Simulation summary

Formula; Symmetry; System; Method; Result
BaCuAg; P6̄m2; spin-orbit: if heavy; r2SCAN; resistivity at 300 K of a square wire 8 nm wide in r2SCAN, with any correction for spin-orbit coupling 28.0 μΩ cm
Ge2Te3; P63/mmc; -; rev-vdW-DF2; volume 28.1 Å³ per atom